Computed values

[DFT-r2SCAN] FrPbSn [P4/nmm]: average interband ε₂ between 800 and 2500 nm = 12
[DFT-r2SCAN] Sc₇As₂Te₂ [Imm2]: average interband ε₂ between 800 and 2500 nm = 29
[DFT-r2SCAN] LaCo₂BP [I4mm]: average interband ε₂ between 800 and 2500 nm = 30
[DFT-r2SCAN] HfRhIrAl [I-4m2]: average interband ε₂ between 800 and 2500 nm = 14
[DFT-r2SCAN] PtCu₃Zn [C2/m]: average interband ε₂ between 800 and 2500 nm = 32
[DFT-r2SCAN] NdCoGe₃ [I4mm]: average interband ε₂ between 800 and 2500 nm = 34
[DFT-r2SCAN] ScPd₂InGa₂ [P-3m1]: average interband ε₂ between 800 and 2500 nm = 33
[DFT-r2SCAN] Ta₃Pd₇Au₂ [I4/mmm]: average interband ε₂ between 800 and 2500 nm = 18
[DFT-r2SCAN] YbNiGe [Pnma]: average interband ε₂ between 800 and 2500 nm = 33
[DFT-r2SCAN] RhSnSb [P21/c]: average interband ε₂ between 800 and 2500 nm = 18
[DFT-r2SCAN] YZr₂Ru₃ [P4/mmm]: average interband ε₂ between 800 and 2500 nm = 22
[DFT-r2SCAN] ScAl3 [P63/mmc]: average interband ε₂ between 800 and 2500 nm = 36
[DFT-r2SCAN] CuAu4Ge [C2/m]: average interband ε₂ between 800 and 2500 nm = 39
[DFT-r2SCAN] Cr₂MnSi [Immm]: average interband ε₂ between 800 and 2500 nm = 24
[DFT-r2SCAN] Ba2AuSn3 [Fmmm]: average interband ε₂ between 800 and 2500 nm = 20
[DFT-r2SCAN] Zr₂Ir₃Ge [R-3m]: average interband ε₂ between 800 and 2500 nm = 41